Simulation summary

compound & symmetry & functional & hole effective mass along the c axis [m_0] & mh* along b [m_0] & hole effective mass along a* [m_0] \\
\hline
CrBiCaO₅ & P2₁/c, No. 14 & r²SCAN+U & 6.5 & 8.4 & 37 \\